Computed values

PET-OMat-S (machine-learned potential) run on orthorhombic ordered PbS0.8Se0.2 (Immm, #71) finished: bulk modulus K = 49 GPa
GGA-PBEsol run on MgCd2ZnTe2Se2 (P1) finished: bulk modulus K = 47 GPa
PET-MAD-S 1.6 (machine-learned potential) run on trigonal AuCuSnBi (P3m1, #156) finished: bulk modulus K = 82 GPa
SevenNet-l3i5 (machine-learned potential) run on triclinic ordered LiAl0.25Ga0.75O2 (P1, #1) finished: bulk modulus K = 85 GPa
GGA-PBEsol run on rhombohedral Cd2AsI (R3m, #160) finished: bulk modulus K = 26 GPa
GFN1-xTB (tight binding) run on monoclinic ordered AlP0.25As0.75 (Pm, #6) finished: bulk modulus K = 68 GPa
MACE-MPA-0 (machine-learned potential) run on orthorhombic Co3Cu2 (Immm, #71) finished: bulk modulus K = 168 GPa
PET-OMAD-S (machine-learned potential) run on In4GaSb2P3 (Cm) finished: bulk modulus K = 54 GPa
SevenNet-0 (machine-learned potential) run on monoclinic Mg2CdCuZn4O8 (Pm, #6) finished: bulk modulus K = 121 GPa
SevenNet-l3i5+D3(BJ) (machine-learned potential) run on monoclinic ordered In0.25Al0.25Ga0.5As0.75Sb0.25 (Cm, #8) finished: bulk modulus K = 58 GPa
GGA-PBE run on cubic Ag3Pt (Pm-3m, #221) finished: bulk modulus K = 122 GPa
PET-MAD-S 1.6 (machine-learned potential) run on Ga2BSbP2 (P1) finished: bulk modulus K = 85 GPa
MACE-MPA-0 (machine-learned potential) run on NaYBi (I4/mmm) finished: bulk modulus K = 35 GPa
GGA-PBE run on NaCl-type CdSe finished: bulk modulus K = 61 GPa; vs lab value: bulk modulus 74 GPa (6-coordinate, high-pressure phase)
PET-OMAD-S (machine-learned potential) run on monoclinic InGa5P3As3 (Cm, #8) finished: bulk modulus K = 68 GPa
MACE-MPA-0 (machine-learned potential) run on monoclinic ordered Na0.5Li0.5TiO2 (C2/m, #12) finished: bulk modulus K = 132 GPa
GGA-PBE run on rhombohedral Ga3B2As4Sb (R3m, #160) finished: bulk modulus K = 70 GPa
GFN1-xTB (tight binding) run on cubic Ge7C (P-43m, #215) finished: bulk modulus K = 84 GPa
PET-OMat-S (machine-learned potential) run on orthorhombic WPtNi (Imm2, #44) finished: bulk modulus K = 269 GPa
GGA-PBE run on MgCdZn2O4 (Pm) finished: bulk modulus K = 114 GPa
GGA-PBEsol run on tetragonal ordered KAl0.5In0.5Te2 (I-42m, #121) finished: bulk modulus K = 20 GPa
SevenNet-0 (machine-learned potential) run on orthorhombic MgSnGeO5 (Amm2, #38) finished: bulk modulus K = 144 GPa
MACE-MPA-0 (machine-learned potential) run on rhombohedral Y2ScAlO6 (R-3, #148) finished: bulk modulus K = 143 GPa
PET-OMAD-S (machine-learned potential) run on trigonal Ga2AlPAs2 (P3m1, #156) finished: bulk modulus K = 69 GPa